Simulation summary

CuGeO3, neutral missing Ge atom in a sheet, 30-atom supercell / r2SCAN (remark: not the ground state) / theoretical maximum gap around the Fermi energy 0.449 eV / theoretical gap between the highest occupied and lowest unoccupied levels 0.449 eV
CdNiC2O6 (space group R-3, no. 148) / HSE06 / theoretical maximum gap around the Fermi energy 5.131 eV / theoretical gap between the highest occupied and lowest unoccupied levels 5.131 eV / largest on-site spin moment 1.772 μ_B
Ag2HgGeS2Se2 (space group C2, no. 5) / HSE06 / theoretical maximum gap around the Fermi energy 0.899 eV / theoretical gap between the highest occupied and lowest unoccupied levels 0.899 eV
NaAlPO4F (space group C2/c), As substituting for P, 1 in 4 / HSE06 / theoretical maximum gap around the Fermi energy 6.922 eV / theoretical gap between the highest occupied and lowest unoccupied levels 6.922 eV
Sc2HfSiO7 (space group Cm), neutral O vacancy (site 5 of 5), 44-atom cell / DD-RSH-CAM / theoretical maximum gap around the Fermi energy 4.077 eV / theoretical gap between the highest occupied and lowest unoccupied levels 4.071 eV
SrCuInSe3 (space group P2_1/m, no. 11) / DD-RSH-CAM / theoretical maximum gap around the Fermi energy 1.529 eV / theoretical gap between the highest occupied and lowest unoccupied levels 1.529 eV
NaLiTe (space group P-62m, no. 189), Bi-for-Te substitution (next to 6 Li and 3 Na), Bi doping level: 16.7% / HSE06 / theoretical maximum gap around the Fermi energy 2.487 eV / theoretical gap between the highest occupied and lowest unoccupied levels 0.000 eV
CdI2-type SiS2 / DD-RSH-CAM / theoretical maximum gap around the Fermi energy 2.543 eV / theoretical gap between the highest occupied and lowest unoccupied levels 2.543 eV